gas-phase reaction BiF3 → BiF2 + F
functional: PBE0-D3(BJ)
Bi-F bond distance to the departing ligand in the reactant complex: 1.986 Å
total Wiberg-Mayer bond index to the leaving ligand: 0.65
relaxed force constant of the breaking bond: 351 N/m
Q_Bader(L), L = leaving ligand, reactant geometry: -0.69 e
D_e (frozen fragment geometries): 447 kJ mol⁻¹

HCOOH* → CHOH* + O* on W(110)
functional: r²SCAN+rVV10//rev-vdW-DF2
remark: the same calculation in rev-vdW-DF2 missed its lab check
intrinsic activation energy of the surface step, from the adsorbed reactant: 0.35 eV
transition-state energy referenced to the vapour-phase reactant: -1.77 eV

a bilayer of α-In2Se3-type In2S3 (fourfold side down) on α-In2Se3-type In2S3 (fourfold side up) in AcBbA BcCaB stacking, sites lettered from the bottom, anions in capitals
functional: r²SCAN+rVV10
remark: not checked against measurements; a layer's own planes slip at some shifts, so it may keep its form only by symmetry
d_int (distance between the layers' facing atomic planes): 3.029 Å
electrostatic potential step Δφ across the slab (vacuum above minus below): 19.6 mV
rigid-layer shear mode frequency: 14.8 cm^-1
interlayer breathing mode frequency in the rigid-layer approximation: 25.4 cm^-1
site-averaged interlayer electrostatic potential difference φ_upper − φ_lower: 18.8 mV
interlayer charge transfer (electrons moved from the lower to the upper layer): -0.02 ×10¹² cm⁻²

cubic Sc2O3 in Ia-3, interstitial Cr, with the pure elements as reservoirs
functional: HSE
remark: a lower state may be missing; a hybrid suits this metal reservoir poorly; not checked against measurements
formation energy (E_F = E_g/2): 1.34 eV
lowest-formation-energy charge state at midgap: 3 e
formation energy E_f of the defect with charge +4 for a Fermi level at the top of the valence band: -7.48 eV
formation energy E_f of the defect with charge +3 for a Fermi level at the top of the valence band: -7.23 eV
formation energy E_f of the defect with charge +2 for a Fermi level at the top of the valence band: -3.90 eV
formation energy E_f of the defect with charge +1 for a Fermi level at the top of the valence band: -0.17 eV

TiF4* + H* reaction yielding TiF3* + HF* on the Si-terminated (021) face of TiSi2 in the C49 structure (axis convention a < c < b)
functional: harmonic transition-state theory on optB88-vdW//rev-vdW-DF2
remark: the same calculation in rev-vdW-DF2 missed its lab check on barriers; only an estimate, as no saddle converged
base-10 logarithm of the per-site forward rate constant in s⁻¹ at 200 °C and unit coverages: -6.3
base-10 logarithm of the per-site forward rate constant in s⁻¹ at 300 °C and unit coverages: -2.9
base-10 logarithm of the per-site forward rate constant in s⁻¹ at 400 °C and unit coverages: -0.5

a-SiO2 with F at an areal density of 4.1 × 10¹⁴ cm⁻², etch step (*O)2SiF2 + CHF3(g) → (*O)SiF3 + *OCHF2 (CHF3 breaking the Si-O back bond), at the Si that starts bonded to F at 1.56, F at 1.58, O at 1.60 and O at 1.61 Å, whose 1.61 Å bond breaks, 1.45 nm² cell
functional: r²SCAN+rVV10
remark: one patch of a glass that a learned potential made; one site of one small amorphous model; the surface is metastable, as it has a lower form
outward dipole moment of the cell at the TS relative to the unreacted surface: 0.42 e Å
change in outward dipole moment per cell from the initial surface to the adsorbed products: -0.13 e Å

pristine surface of amorphous InGaZnO4, Sn atom (bonded to 4 N, and to 2 O of the surface) of intact adsorbed Sn(NMe2)4, coverage 0.86 per nm²
functional: r²SCAN ΔSCF on r²SCAN+rVV10 geometries
remark: not checked against measurements; one small patch, and a learned potential made the glass
core-level Sn 3d5/2 binding-energy shift (relative to Sn bonded to 4 N in gaseous Sn(NMe2)4): 0.98 eV
initial-state part of the Sn 3d5/2 shift (relative to Sn bonded to 4 N in gaseous Sn(NMe2)4): 2.08 eV
final-state (screening) part of the Sn 3d5/2 shift (relative to Sn bonded to 4 N in gaseous Sn(NMe2)4): -1.10 eV

neutral C atom interacting with a neutral Sr atom in vacuum, lowest electronic state found, classical scattering by the repulsive part of the potential, by centre-of-mass energy
functional: scalar-relativistic PBE0
remark: not checked against measurements
momentum-transport cross section for collisions at 100 eV: 2.52 Å²
momentum-transport cross section for collisions at 300 eV: 1.45 Å²
momentum-transport cross section for collisions at 1000 eV: 0.655 Å²
momentum-transport cross section for collisions at 3000 eV: 0.280 Å²

GaN, Va_Ga–Va_N pair, charge +3, spin 3/2, about Cs symmetry, nucleus: Ga with 4 N at 1.94 to 1.95 Å, 3.51 Å from the atom with the most spin, mean of 2 alike
functional: r²SCAN on HSE06 geometries
remark: a state with opposed spins is lower; the ground state is unsure; the sign means little, as η is near 1
nuclear quadrupole coupling constant (NQCC) of gallium-69: 2.15 MHz

gaseous GaF2(NMe2)
functional: rev-vdW-DF2//r²SCAN+rVV10
remark: only r2SCAN+rVV10 has a lab check's verdict
dimer formation energy from two monomers per dimer, negative if bound: -2.40 eV

amorphous HfO2 with 6.7 OH per 100 Å² of surface, reaction O-H* + Hf(MeCp)2Me(OMe) → O-Hf(MeCp)2(OMe)* + CH4 (Hf(MeCp)2Me(OMe) = methoxo(methyl)bis(methylcyclopentadienyl)hafnium) at a full inhibitor layer of acetic acid (bound by AcOH + OH* → C2H3O2* + H2O; 6.7 per nm²), less one molecule per cell,, 1.19 nm² cell, gas at 10 Pa
functional: transition-state theory on HSE06-D3(BJ)//r²SCAN+rVV10
remark: not checked against measurements; a lower path may exist; a spectator ligand has slipped on or left its metal; a surface atom is drawn up, over an unknown barrier; an unconfirmed saddle; one patch of a glass that a learned potential made; with estimated vibrations
log10 of net reaction events per site per second at 150 °C, disregarding competing reactions: -17.7
log10 of net reaction events per site per second at 250 °C, disregarding competing reactions: -15.2
log10 of net reaction events per site per second at 350 °C, disregarding competing reactions: -13.6

Pca2₁ Hf0.5Zr0.5O2 with 12.5% Ce on the cation sites, (001) film at +2% biaxial strain, one quasi-random Hf14Zr14Ce4O64 cell
functional: r²SCAN+rVV10
effective coordination number of oxygen: 3.3
average bond length of O: 2.164 Å

AbC AcB-stacked antiparallel bilayer PtS2, at +2% biaxial strain, sites lettered from the bottom, anions in capitals
functional: optB86b-vdW
remark: not checked against measurements
valence band edge E_v relative to the vacuum above the top surface: -5.926 eV
CB edge position vs. top vacuum level: -4.961 eV

wurtzite AlN with Sc on 8.33% of the cation sites, stress-free, one quasi-random Al44Sc4N48 cell
functional: DFT-LDA
remark: the same calculation in HSE06 missed its lab check
calculated E_g (counting any defect levels): 4.11 eV

gas-phase reaction SiH3Cl → SiH2Cl + H
functional: r²SCAN-D4//PBE0-D3(BJ)
bond dissociation enthalpy (BDE) at 298 K: 364.6 kJ mol⁻¹

otherwise H-covered Si(111), gain peak (mostly the Si-H stretch of SiH bonded to three Si) in the infrared difference spectrum (after less before, reacting groups only, field normal to the surface, 20 cm-1 line width) of the step PH3(g) → PH2* + H* (at two neighbouring top atoms (bare Si and bare Si)), 1.2 nm² cell
functional: r²SCAN+rVV10
remark: not checked against measurements; this method's intensities are noisy on Si and Ge, and weak ones by twofold or more; the product may have lower forms
IR intensity gain per cell, expressed as a single line of equal peak height: 10 km/mol

thermal atomic layer deposition of Mo on the (321) face of molybdenum from bis(cyclopentadienyl)molybdenum(IV) dihydride and then O2, doses: 10 Pa for 2 s then 100 Pa for 10 s, with 5 s purges
functional: a mean-field microkinetic model on optB88-vdW//rev-vdW-DF2 (worse than guessing on published processes)
remark: this model missed its lab check; every site acts as a step edge in the model; the precursor already loosens a ligand as it lands; the model has no sink for the precursor's carbon, so any that stays limits growth; saturation is unsure, as dense layers rebuild the surface; self-limited growth, with solid MoO2 favoured
net areal density of Mo atoms added per cycle at 200 °C: 2.0 atoms/nm²

atomic Si on the Al-terminated θ-CuAl2(001) surface, 1.4 Si atoms/nm², most stable site
functional: rev-vdW-DF2
remark: this method missed its lab check on pure metals
adsorption energy (Si taken from solid Si, negative if exothermic): 0.04 eV

amorphous indium gallium zinc oxide with an atomic ratio of In:Ga:Zn = 2:1:1, In atom (bonded to 6 O; 2.96 Å from the defect) at interstitial H (charge +1; as a hydroxyl; nearest metals Ga at 2.3 Å, In at 2.4 Å, Ga at 2.5 Å, Ga at 2.8 Å and In at 3.0 Å)
functional: HSE06 on r²SCAN geometries
remark: such values missed their lab check, which had only other elements; a learned potential made the glass
¹¹⁵In nuclear quadrupole coupling constant (C_Q): -88 MHz

amorphous GaZnO_x (Ga/Zn = 2/1), O atom (bonded to 2 Ga and 1 Zn; 3.89 Å from the defect) at interstitial H (charge -1; as a hydroxyl; nearest metals Zn at 2.6 Å, Zn at 2.6 Å, Zn at 2.6 Å, Zn at 2.7 Å and Zn at 2.7 Å)
functional: r²SCAN
remark: not checked against measurements; a learned potential made the glass; metals trap two of the electrons, and in HSE06 such forms are almost never as stable as charge +1; includes a lasting rearrangement of the glass; without the cell's charged background, about 0.2 eV higher per unit of positive charge; with the core hole its sign may differ
O 1s BE shift (initial state only) vs. mean O BE of the defect-free film: -0.46 eV
initial-state chemical shift of the O 1s XPS binding energy from the same atom's defect-free value: 0.09 eV

first transition state in the aqueous cleavage of the Si-Si bond of Si(OH)-Si across the dimer of a nine-atom cage cut from Si(100) and capped with H (a cluster model of silicon) by F⁻, 3 further explicit waters, etchant at 1 mol/L, associative path; at this point: Si-F forms
functional: ωB97M-V/SMD//B3LYP-D4
Si-Si WBO (bond to leaving group): 0.91
IAO-derived charge of the silicon center: 0.58 e
IAO atomic charge on the departing Si atom: -0.03 e
WBI of the forming Si–F bond: 0.05

Ta substituting for Rh at the Σ5 (310)[001] symmetric tilt grain boundary in RhAl with the CsCl structure, one solute atom per 0.84 nm²
functional: RPBE
remark: not checked against measurements
Rice-Wang change in work of separation per solute atom, solute left in its as-cleaved position (negative if embrittling): 0.88 eV

amorphous indium gallium zinc oxide with an atomic ratio of In:Ga:Zn = 1:3:6, O atom (bonded to 1 Ga and 3 Zn; 3.69 Å from the defect) at an O vacancy holding one H (charge -1; as H on metal; the missing O was bonded to 2 Ga and 1 Zn; nearest metals Ga at 1.8 Å, Zn at 2.0 Å, Ga at 2.4 Å, Zn at 2.5 Å and Zn at 3.1 Å)
functional: LAK on r²SCAN geometries
remark: such values missed their lab check; a learned potential made the glass; it may ionize in a larger cell; metals trap two of the electrons, and in HSE06 such forms are almost never as stable as charge +1
¹⁷O quadrupole coupling constant (C_Q): 2.32 MHz

Co in P6_3/mmc, no. 194, substitutional Ru solute on the Co site at the core of a basal-slip ⟨a⟩ edge dislocation, Burgers vector 1/3⟨11-20⟩, line along ⟨1-100⟩, glide plane (0001), one defect per 8.7 Å of line
functional: r²SCAN on RPBE geometries
remark: this method missed its lab check in other metals; this method wrongly puts fcc cobalt below hcp
dislocation binding energy E_b (E_b > 0 means attraction): 0.17 eV

Al on In's site in free-standing monolayer InSe
functional: r²SCAN+rVV10
remark: not checked against measurements
formation energy when neutral (from fcc Al and solid In): -0.40 eV

Mo adatom on Mo/Si-terminated A15 Mo3Si(100), ideal cut, lowest-energy termination
functional: r²SCAN
remark: not checked against measurements
effective energy of formation at 300 °C with respect to the bulk stoichiometric crystal: 1.36 eV

GaAs, B_Ga–H_i pair, charge +1, atom: As with 1 H at 1.54 Å, 1 B at 2.14 Å and 2 Ga at 2.53 Å, 1.5 Å from the defect
functional: r²SCAN
ground-state partial charge on arsenic from Bader analysis: -0.11 e
Δq_Bader(As) relative to the pristine bulk: 0.56 e

gas-phase reaction Ir(EtCp)(chd) → Ir(chd) + EtCp, chd: 1,3-cyclohexadiene
functional: PBE0-D3(BJ)
shortest Ir-C distance to the leaving group in the reactant geometry: 2.177 Å
maximum Ir-C distance to the leaving ligand in the reactant: 2.247 Å
total Wiberg-Mayer bond index to the leaving ligand: 1.39
Q_Bader(L), L = leaving ligand, reactant geometry: -0.23 e
D_e (frozen fragment geometries): 580 kJ mol⁻¹

reaction Ir(C2H4)2Cp(g) + 2 Al(C2H5)3(g) → IrAl(s) + Al(C2H5)2Cp(g) + 5 C2H4(g) + C2H6(g) + H2(g)
functional: RPBE//rev-vdW-DF2
remark: this method missed its lab check, putting depositions too far uphill
ΔE_rxn (electronic): -0.75 eV
Gibbs reaction energy at 200 °C, all gases at 1 bar each: -4.35 eV
Gibbs reaction energy at 300 °C, all gases at 1 bar each: -5.01 eV
Gibbs reaction energy at 400 °C, all gases at 1 bar each: -5.66 eV

O vacancy in the vicinity of the a-InGa3Zn2O8/a-Al2O3 interface, 4.2 Å into the amorphous Al2O3 from interface 1, at a site bonded to 4 Al, Fermi level at the VBM of amorphous InGa3Zn2O8, against O2 molecules
functional: r²SCAN
remark: one site in one model; not checked against measurements
ΔH_f (q = +1): 4.48 eV
ΔH_f (q = 0): 6.92 eV

zinc-doped InAs (F-43m) with a dopant concentration of 5.6×10²⁰ atoms/cm³ (3.12% of the indium replaced), periodic array of neutral dopants, at the undoped r2SCAN+rVV10 lattice, no spin-orbit coupling
functional: HSE06 on r²SCAN geometries
remark: not checked against measurements
distance of E_F below the VB edge: 0.190 eV
Fermi level position below the conduction band minimum: 0.564 eV

freestanding corundum-type Al2O3 (α phase, R-3c) nanosheet with (01-12) faces and a thickness of 7 cation layers, indexed on a 4.8 × 4.8 × 13.0 Å cell, bare
functional: r²SCAN+rVV10
remark: not checked against measurements
mean cation–O bond length for 3-coordinate O on the lower-vacuum-level side: 1.84 Å
mean Bader charge on O atoms coordinated by 3 cations on the lower-vacuum-level face: -1.65 e
mean cation–O bond length for 4-coordinate O on the lower-vacuum-level side: 1.93 Å
mean Bader charge on O atoms coordinated by 4 cations on the lower-vacuum-level face: -1.68 e